Simulation summary

formula	case	method	remark	result
F occupying the oxygen site in underdense a-InGaZnO4 (ρ = 5.24 g cm⁻³)	threefold O site in the pristine host, with Zn at 2.00 Å and In at 2.04 and 2.05 Å	HISS	a learned potential made the glass; not checked against measurements; one site in one model	(+/-) defect level below the bottom of the conduction band -0.30 eV
nitrogen incorporated in place of oxygen in the amorphous Ga2O3 network	at an O site with original Ga–O bond lengths of 1.83, 1.93 and 1.95 Å	HISS	a learned potential made the glass; not checked against measurements, and a related check on crystals missed; one site in one model	(+/-) defect level below the bottom of the conduction band 2.06 eV; (+/-) defect level above the top of the valence band 2.66 eV
single N-for-O substitution in an amorphous oxide with cation composition In:Ga:Zn = 1:2:1	O site, first coordination shell in the undefected structure: 2 Ga (1.85, 1.86 Å) + 1 In (2.22 Å)	HISS	a learned potential made the glass; not checked against measurements, and a related check on crystals missed; a single hole may be bound too weakly; one site in one model; includes a lasting rearrangement of the glass	(+/0) defect level below the bottom of the conduction band 1.73 eV; (0/-) defect level below the bottom of the conduction band 1.21 eV; (+/0) defect level above the top of the valence band 2.01 eV; (0/-) defect level above the top of the valence band 2.53 eV
an O vacancy in amorphous In-Ga oxide (In:Ga = 1:5)	mean over samples	HISS	a learned potential made the glass; not checked against measurements	(+2/0) charge transition level below the conduction band minimum, between the most stable site of each charge state 0.34 eV
N-doped amorphous Ga-Zn-O (one N_O, Ga:Zn = 1:5)	O site originally coordinated by Ga (1.82 Å) and three Zn (1.96, 2.02 and 2.38 Å)	DD-PBE0	a learned potential made the glass; not checked against measurements, and a related check on crystals missed; a single hole may be bound too weakly; one site in one model	(+/0) defect level below the bottom of the conduction band 1.82 eV; (0/-) defect level below the bottom of the conduction band 1.45 eV; (+/0) defect level above the top of the valence band 1.72 eV; (0/-) defect level above the top of the valence band 2.09 eV
oxygen interstitial (O_i) in a-In-Ga-Zn-O with In:Ga:Zn = 3:2:1	at a site where it rests at charge 0 as a peroxide ion, with O bonded to Ga at 1.97 Å, Ga at 2.02 Å, Zn at 2.15 Å, and O bonded to In at 2.18 Å, Zn at 2.24 Å	DFT-HSE06	a learned potential made the glass; not checked against measurements, and a related check on crystals missed; a single hole may be bound too weakly; one site in one model	(0/-) defect level below the bottom of the conduction band 0.15 eV; (-/2-) defect level below the bottom of the conduction band 1.21 eV; (0/-) defect level above the top of the valence band 2.24 eV; (-/2-) defect level above the top of the valence band 1.17 eV
H interstitial defect in amorphous In2O3	simulation cell of 180 atoms, sample ID 6	HSE06 (relaxed in HSE06)	a learned potential made the glass; not checked against measurements; the RPA puts such levels lower in energy	charge transition level ε(+1/-1) below the CBM using the lowest-energy site of each charge state (-1 state restricted to the hydride) -1.26 eV; (+1/-1) charge transition level below the conduction band minimum, between the most stable site of each charge state -1.08 eV
C-on-B substitutional defect paired with a neighbouring H adatom in unsupported monolayer h-BN	-	rev-vdW-DF2	the same atoms are lower as another defect; one charge is never the lowest in HSE06 (negative U); the conduction band edge is a weakly bound state; such values missed their lab check	(2+/+) defect level below the bottom of the conduction band 5.58 eV
interstitial O in amorphous In-Ga-Zn oxide (In:Ga:Zn = 3:1:2)	at a site where it rests at charge 0 as a peroxide ion, with O bonded to Zn at 2.16 Å, In at 2.21 Å, In at 2.40 Å, and O bonded to In at 2.12 Å, In at 2.25 Å	DD-PBE0	a learned potential made the glass; not checked against measurements, and a related check on crystals missed; a single hole may be bound too weakly; one site in one model; includes a lasting rearrangement of the glass	(0/-) defect level below the bottom of the conduction band 0.82 eV; (-/2-) defect level below the bottom of the conduction band 1.62 eV; (0/-) defect level above the top of the valence band 2.20 eV; (-/2-) defect level above the top of the valence band 1.39 eV
interstitially incorporated O2 molecule in amorphous indium-zinc oxide (In:Zn molar ratio of 1:5)	at a site beside a void where it rests at charge 0 as a triplet O2 molecule, with O bonded to Zn at 2.27 Å, and O bonded to Zn at 2.34 Å, Zn at 2.50 Å	HISS	a learned potential made the glass; not checked against measurements, and a related check on crystals missed; one site in one model	(0/2-) defect level below the bottom of the conduction band 1.27 eV; (0/-) defect level below the bottom of the conduction band 1.83 eV; (-/2-) defect level below the bottom of the conduction band 0.71 eV
V_O in a-In-Ga-Zn-O (In:Ga:Zn = 4:1:1)	simulation cell of 174 atoms, sample ID 7	HSE06 (relaxed in HSE06)	a learned potential made the glass; not checked against measurements; the RPA puts such levels lower in energy; corrected for the glass's own relaxation	(+2/0) charge transition level below the conduction band minimum, between the most stable site of each charge state -0.36 eV
single Cl-for-O substitution in an amorphous oxide with cation composition In:Ga:Zn = 4:2:3	O site originally coordinated by Zn (2.08 Å) and three In (2.11, 2.18 and 2.21 Å)	HSE06 (relaxed in HSE06)	a learned potential made the glass; not checked against measurements; one site in one model	(+/-) defect level below the bottom of the conduction band -0.85 eV